{"formula": "Ti3NbCo2 intermetallic", "sg": "P4/mmm", "xc": "GGA-PBEsol", "lowest Γ-point phonon frequency excluding acoustic modes (imaginary reported as negative) [cm-1]": 100.6}
{"formula": "MgFeIr2 intermetallic", "sg": "Fm-3m", "xc": "SOGGA", "lowest Γ-point phonon frequency excluding acoustic modes (imaginary reported as negative) [cm-1]": 149.4}
{"formula": "Li5MnPt6 intermetallic", "sg": "Immm", "xc": "SevenNet-0 (machine-learned potential)", "remark": "not the ground state", "lowest Γ-point phonon frequency excluding acoustic modes (imaginary reported as negative) [cm-1]": 57.75}
{"formula": "Rh6Pt intermetallic", "sg": "C2/m", "xc": "GGA-PBEsol", "lowest Γ-point phonon frequency excluding acoustic modes (imaginary reported as negative) [cm-1]": 136.9}